DFT results

Crystal; Space group; Method; Result
TiCoAl; P63/mmc; r2SCAN meta-GGA; "reflectance (450 nm) 56 %; reflectance (550 nm) 55 %; reflectance (633 nm) 56 %; reflectance (650 nm) 55 %"
I2Sn3Te2; C2/m; HSE06 hybrid DFT; calculated band gap 0.96 eV
Cu(NH3)5F2·NH3; P21; r2SCAN+rVV10; "nearest neighbours (N–H) 1.02 Å; nearest neighbours (H–F) 1.79 Å; nearest neighbours (Cu–N) 2.01 Å"
Ag3Br7Pu; Cm; HSE06 hybrid DFT; calculated least direct gap 1.13 eV